GaInAs2 strained by +0.25% and capped with MgZnCd2Se4, cation layer first was studied in VASP (PBE) (remark: positive if it keeps its carrier in the second material), where its valence-band lineup equals 1.30 eV.

LiCuNb2S4 (space group R-3m) was studied in HSE06, where its HSE06 band gap equals 0.82 eV.

A (210) slab of WFeP (space group Pnma) was studied in r2SCAN, where its workfunction equals 4.53 eV.

Within our DFT code (PBEsol), MgO: MgO with 3 N added, in charge state +1, structure db6b38 is found to have a ΔE vs. initial structure of 2.15 eV.

Within r2SCAN, LiLa2Rh3 (space group R-3m) is found to have a V/N of 18.5 Å³ per atom.

Within r2SCAN, the (112) surface of ThCuSb2 (space group P4/nmm) (remark: on (112), nearest to Cu and Th) is found to have an activation barrier E_a for NH3(ads) dissociation calculated with the r2SCAN functional of 0.89 eV, a r2SCAN TS energy for NH3 dissociation relative to the gas-phase molecule and clean surface of -0.35 eV and an adsorption energy ΔE_ads of NH3 dissociated into neighboring fragments, calculated with r2SCAN of -1.65 eV.

Within our DFT code (r²SCAN), B-doped diamond (C) grown at 1700 °C with a dopant concentration of 10^20.03 cm⁻³ is found to have a log₁₀ of the free-hole density n_h in cm⁻³ of 19.64, a log10 of the solubility limit in cm⁻³ of 20.28 and a supersaturation in energy terms of -0.231 eV.

K2LiAlCl6 (space group P-3m1) was studied in r²SCAN+rVV10, where its ρ equals 2.30 g/cm3, its energy relative to competing phases equals 16 meV per atom and its cohesive energy (E_coh) equals 3.63 eV per atom.

Within r2SCAN, a (311) slab of AgS (space group Fm-3m) (remark: perhaps lowered by a distortion) is found to have a surface energy σ of 0.48 J/m^2.

Within r2SCAN, MgSiO3 (space group P-1) is found to have a ρ of 3.10 g/cm3 and a cohesive energy (E_coh) of 6.01 eV per atom. Experiment gives MgSiO3 (enstatite, Pbca) a density of 3.194 g/cm³ (X-ray density).

NbRuBi (space group P4mm) was studied in r²SCAN+rVV10, where its ρ equals 10.92 g/cm3, its cohesive energy (E_coh) equals 5.44 eV per atom and its density of states at the Fermi level equals 0.478 per eV per atom.

Within our DFT code (r²SCAN, Freysoldt), a 4-coordinated vacancy neighboring one dopant atom in Sc-doped polar HfO2 for Δμ(O) = −3 eV is found to have an adiabatic detrapping energy of the first captured electron of 2.03 eV, a first-electron lattice relaxation energy E_rel of 1.11 eV and a binding energy of 0.613 eV.